We ran r2SCAN meta-GGA on hcp Hf (30-31)[1-210] symmetric tilt boundary (remark: this method missed its lab check) and found that its grain boundary formation energy is 0.785 J/m^2 and its Vxs/A is 0.18 Å.